compound & space group & system & functional & remark & result \\
\hline
GeBi2Se2Te2 & - & sheet & HSE06@PBE & doubtful & E$_{vac}$ − E$_{CBM}$ 4.8 eV \\
InAl3O6 & R3 & - & DFT (r2SCAN) & - & formation enthalpy -2.9 eV atom⁻¹ \\